r2SCAN-D4//ωB97X-D3(BJ) predicts that the reactant complex of the gas-phase oxidative addition Ir(hfac)(CO) + H2O → IrH(hfac)(OH)(CO) (singlet; hfac: hexafluoroacetylacetonate) (remark: not checked against measurements) has a relative enthalpy ΔH at 298 K (isolated reactants taken as zero) of -143.2 kJ/mol.
r2SCAN ΔSCF on r2SCAN+rVV10 geometries gives a surface Al atom (bonded to 3 O, and to Cl of the adsorbate; 0.3 Å below the adsorbate-free surface's top heavy atom) beside intact adsorbed SiH2Cl2 on bare a-Al<sub>2</sub>O<sub>3</sub> surface (adsorbate coverage of 0.90 per nm²) (remark: its lab check passed, but had no case like this; one small patch, and a learned potential made the glass; its calibration, in a metal, may not carry over; at best metastable, as a reacted form is lower) an Al 2p3/2 BE (vs. E<sub>vac</sub> of the adsorbate-free surface, one-point calibration to experiment) of 79.69 eV.
RPBE on r2SCAN geometries predicts that an added K atom in a-W<sub>36</sub>Si<sub>14</sub>N<sub>50</sub> (initial guess: largest voids, structure relaxed, mean across sites) (remark: not checked against measurements; a learned potential made the glass; the glass settled further at some sites) has a solution energy relative to bulk K of 0.37 eV.
HSE06 ΔSCF on r2SCAN+rVV10 geometries gives a surface Al atom (bonded to 3 N and O, and to F of the adsorbate; 1.6 Å below the adsorbate-free surface's top heavy atom) beside intact adsorbed WF6 on AlN(10-10) with one OH on each surface Al atom and one H on each surface N atom (adsorbate coverage of 1.08 per nm²) (remark: its lab check passed, but had no case like this; the surface is metastable, as it has a lower form; partly dissociated, with a bond stretched by over 18%; at best metastable, as a reacted form is lower; a bond of the surface opens) a ΔE<sub>B</sub>(Al 2p3/2) relative to the substrate line of 0.94 eV.
ωB97M-V/SMD//B3LYP-D4 predicts that the reaction in water of the H<sub>2</sub>F<sub>3</sub>⁻ anion with the silicon nitride model compound Si(NHSiH<sub>3</sub>)(NH<sub>2</sub>)<sub>2</sub>-NH<sub>2</sub> to break the Si–N bond (1 M etchant, 3 more waters treated explicitly, associative channel, distinct from the lowest-lying path found) (remark: this method missed its lab check; ωB97M-V's Si-N barriers are far below those from measured etch rates) has a ΔG‡ at 25 °C (maximum rise in G from the reactants or any prior minimum) of 23.2 kJ/mol.
rev-vdW-DF2 predicts that Co(CO)<sub>3</sub>(NO) adsorbed on the mixed aluminum/cobalt-terminated (110) face of CoAl already covered with 4.4 CO species per square nanometer (0.91 nm² surface supercell) has a shortest Co(adsorbate)–Co(surface) bond length of 2.56 Å, a shortest Co–Al bond length between adsorbate and surface of 2.90 Å, a shortest C–Co bond length between adsorbate and surface of 1.80 Å, a shortest C–Al bond length between adsorbate and surface of 2.31 Å, a shortest O–Al bond length between adsorbate and surface of 1.98 Å and a shortest N–Co bond length between adsorbate and surface of 1.75 Å.
r2SCAN meta-GGA gives a Zn atom (with a share of the trapped electrons; neighbours O at 1.95, 2.10 and 2.12 Å; nearest metal Zn at 2.51 Å; 2.79 Å from the defect) at interstitial H (charge -1; as a hydroxyl; nearest metals Zn at 2.4 Å, Zn at 2.4 Å, Zn at 2.5 Å, Ga at 2.6 Å and Zn at 2.8 Å) in amorphous Ga-Zn-O with Ga:Zn = 1:5 (remark: such values missed their lab check; a learned potential made the glass; metals trap two of the electrons, and in HSE06 such forms are almost never as stable as charge +1) a ⁶⁷Zn quadrupolar coupling constant C_Q of 18.6 MHz and an asymmetry parameter η of the electric field gradient tensor of 0.53.
DFT-LDA predicts that antipolar orthorhombic (Pbca) ZrO2 with Sc on 6.25% of the cation sites and H on 3.12% of the anion sites (stress-free, one quasi-random Zr30Sc2O62H2 cell) (remark: not checked against measurements) has a relative energy (polar Pca2_1 phase = 0) of -11.5 meV per formula unit.